DFT results

DFT (r2SCAN) run on Janus monolayer SnGeS2 of SnS type with Ge–S in the top sublayer and Sn–S in the bottom sublayer, in a form that is relaxed from a start with the two planes slid opposite ways, and the metals close together between the chalcogens, on the polar form's lattice (remark: not checked against measurements) finished: energy relative to the polar form = 122.88 meV per 4-atom cell